Simulation summary

According to r2SCAN+U, V₂CrRbO₇ in No. 14 has a calculated minimum vertical gap between the valence and conduction bands of 2.54 eV and a calculated band gap with SOC of 2.51 eV.
At the HSEsol level, SbO₅As in No. 19 shows a calculated minimum vertical gap between the valence and conduction bands of 4.17 eV, a crystal density of 4.68 g/cc and a decomposition energy (negative if stable) of -74 meV per atom.
According to HSE06 hybrid DFT, BeHg₂Te₃ in No. 9 has a calculated minimum vertical gap between the valence and conduction bands of 1.17 eV.
At the HSE06 hybrid DFT level, PtMg₂O₄ in No. 95 shows a calculated minimum vertical gap between the valence and conduction bands of 3.74 eV and a calculated band gap with SOC of 3.70 eV.
According to r2SCANh, SnTi₃O₈ in No. 10 has a calculated minimum vertical gap between the valence and conduction bands of 3.17 eV and a crystal density of 5.04 g/cc.
According to HSE06 hybrid DFT, HgAg₂GeSe₄ in No. 82 has a calculated minimum vertical gap between the valence and conduction bands of 0.81 eV and a calculated band gap with SOC of 0.71 eV.
According to HSE06 hybrid DFT, chalcopyrite ZnSiP₂ has a calculated minimum vertical gap between the valence and conduction bands of 2.00 eV, a crystal density of 3.38 g/cc and a decomposition energy (negative if stable) of -146 meV per atom. Experiment gives ZnSiP2 (I-42d) a smallest direct gap of 3.03 eV (80 K, thermoreflection) and a density of 3.39 g/cm³ (X-ray).
According to HSE06+D3, Li₃BS₃ in No. 62 has a calculated minimum vertical gap between the valence and conduction bands of 4.06 eV, a crystal density of 1.82 g/cc and a decomposition energy (negative if stable) of 52 meV per atom.